## theta-Al2O3 in C2/m, H in an interstitial position (H_{i}), net spin 0 μB at charge +1 and 1 μB at charge 0
HSE06 + one-dimensional multiphonon theory results
remark: one charge is never the lowest (negative U); such values missed their lab check badly, and real capture can be far faster
direct nonradiative multiphonon hole capture cross section at T = 300 K, initial charge state 0: 3.6e-17 cm²
direct nonradiative multiphonon hole capture cross section at T = 150 K, initial charge state 0: 3.9e-17 cm²
direct nonradiative multiphonon hole capture cross section at T = 450 K, initial charge state 0: 4.4e-17 cm²
hole capture coefficient C_p at 300 K by direct multiphonon capture, initial charge state 0: 1.6e-10 cm³/s
E_a of the hole-capture cross-section σ_p(T) around 300 K (initial charge state q = 0): 0.01 eV

## B1 MgO, N–vacancy complex (NO–VO), charge +2, spin 1/2, about C2 symmetry, nucleus: Mg with 4 O at 1.96 to 2.09 Å and 1 N at 2.07 Å, 2.07 Å from the atom with the most spin, mean of 2 alike
DD-PBE0 on HSE06 geometries results
²⁵Mg quadrupolar coupling constant C_Q: -9.45 MHz
atomic spin population (Voronoi partitioning): -0.008 electrons